[DFT-PBE] tetragonal C2 Co6 Li1 Ti1 [No. 123] (remark: doubtful: it includes the strain energy of another functional's geometry): E_f = -0.15 eV atom⁻¹
[PET-OMat-S+D3(BJ) (machine-learned potential)] InOBr [Pmmn], +1.5% uniaxial strain along [010]: volume = 21.7 Å³ per atom
[PET-OMAD-S (machine-learned potential)] YHg [Pm-3m]: v_L (polycrystal) = 3.241 km s⁻¹, transverse elastic wave velocity in the polycrystal = 1.651 km s⁻¹, Debye temperature from elastic wave velocities = 189.5 K
[DFT-r2SCAN] tetragonal Hf1 O4 Ti1 [No. 113]: volume = 11.5 Å³ per atom